{"formula": "Ag4BrCl3", "sg": "Amm2", "xc": "DFT-LDA", "mean electron mass [electron masses]": 0.22}
{"formula": "FrAu2CuS2", "sg": "C2/m", "xc": "r²SCAN+D3(BJ)", "mean electron mass [electron masses]": 0.35}
{"formula": "BeSnPAs", "sg": "I2_12_12_1", "xc": "DFT (PBEsol)", "mean electron mass [electron masses]": 0.30}
{"formula": "B4PAsSb2", "sg": "Amm2", "xc": "mBJ", "mean electron mass [electron masses]": 0.36}
{"formula": "MgCuInTe3", "sg": "Cm", "xc": "HISS", "mean electron mass [electron masses]": 0.15}
{"formula": "PbZnBr2I2", "sg": "C2/m", "xc": "rVV10", "mean electron mass [electron masses]": 0.34}
{"formula": "Cs3KRb2Au3F3", "sg": "Cm", "xc": "DFT (PBEsol)", "mean electron mass [electron masses]": 0.47}
{"formula": "ordered Zn0.75Cd0.25AsP", "sg": "P1", "xc": "DFT-LDA", "mean electron mass [electron masses]": 0.22}
{"formula": "MgLu2SnO6", "sg": "R-3", "xc": "HSE06 hybrid DFT", "mean electron mass [electron masses]": 0.37}
{"formula": "CaNbNO2", "sg": "P4mm", "xc": "r2SCAN meta-GGA", "remark": "doubtful", "mean electron mass [electron masses]": 0.68}
{"formula": "ZnInAlS4", "sg": "I-4", "xc": "r²SCAN+D3(BJ)-ATM", "mean electron mass [electron masses]": 0.26}
{"formula": "Al2STe2", "sg": "Imm2", "xc": "DFT-LDA", "remark": "doubtful", "mean electron mass [electron masses]": 0.34}